DFT results

compound  system  functional  remark  BE(Zr 3d5/2) relative to E_vac of the surface prior to adsorption (single-line experimental calibration) [eV]
bare monoclinic ZrO2(-111)  surface Zr atom (bonded to 6 O, and to O of the adsorbate; 1.3 Å below the adsorbate-free surface's top heavy atom) beside intact adsorbed CF3COOH, coverage 0.75 per nm²  HSE06 ΔSCF on r²SCAN+rVV10 geometries  its lab check passed, but had no case like this; its calibration, in a metal, may not carry over; at best metastable, as a reacted form is lower; a bond of the surface opens; less sure for a transition metal in a compound  186.93